Calculated properties

Q: What does LAK + Boltzmann transport with a constant mean free path give for NbNiAs (Pnma, orthorhombic) (r²SCAN geometry, b < a < c setting) (remark: the same calculation in r2SCAN missed its lab check)?
A: The effective carrier density derived from the magnitude of the averaged Hall coefficient at 295 K is 0.362 ×10²² cm⁻³ and the Hall-effect mobility at 295 K per nm of carrier mean free path is 3.57 cm2/V·s.

Task: estimate the LAK + Boltzmann transport with a constant mean free path result for Cu3Au-type NaPb3 (r2SCAN-optimized geometry) (remark: the same calculation in r2SCAN missed its lab check).
Answer: effective carrier density derived from the magnitude of the averaged Hall coefficient at 295 K 6.01 ×10²² cm⁻³ and Hall-effect mobility at 295 K per nm of carrier mean free path 1.02 cm2/V·s

Q: What does r²SCAN + Boltzmann transport with a constant mean free path give for Lu2Ni12As7 (P-6) (r2SCAN structure) (remark: this method missed its lab check; so anisotropic that a polycrystal's value can lie far from the mean)?
A: The effective carrier density derived from the magnitude of the averaged Hall coefficient at 295 K is 0.709 ×10²² cm⁻³ and the Hall-effect mobility at 295 K per nm of carrier mean free path is 3.23 cm2/V·s.

Task: estimate the HSE06 + Boltzmann transport with a constant mean free path result for IrGe (Pnma, orthorhombic) (r²SCAN geometry, b < a < c setting) (remark: the same calculation in r2SCAN missed its lab check; so anisotropic that a polycrystal's value can lie far from the mean).
Answer: effective carrier density derived from the magnitude of the averaged Hall coefficient at 295 K 3.63 ×10²² cm⁻³ and Hall-effect mobility at 295 K per nm of carrier mean free path 1.49 cm2/V·s